{"compound": "Ag2HgSiOSe3", "space_group": "Cm", "method": "BEEF-vdW", "me* [m₀]": 0.14}
{"compound": "CsRbMgFeH6", "space_group": "P3m1", "method": "GGA-PBEsol", "remark": "doubtful", "me* [m₀]": 1.08}
{"compound": "Br₃CdCl₃RbSb", "space_group": "P1", "method": "optPBE-vdW", "remark": "doubtful: it relaxed to a cell whose proportions differ from the given one's by over 8%", "me* [m₀]": 1.01}
{"compound": "HgN₂", "space_group": "C2/m", "method": "HSE", "me* [m₀]": 0.14}
{"compound": "BiCa₂F", "space_group": "P2₁/c", "method": "HISS", "me* [m₀]": 0.15}
{"compound": "Cd₄S₅Te₃Zn₄", "space_group": "Cm", "method": "GGA-PBEsol", "me* [m₀]": 0.10}
{"compound": "I₄MgV", "space_group": "P2/m", "system": "two-dimensional structure, thickness of 2 layers", "method": "HSE06+D3", "me* [m₀]": 0.35}
{"compound": "Li₄PbS₄Se₂Sn", "space_group": "Cm", "method": "GGA-PBEsol", "me* [m₀]": 0.67}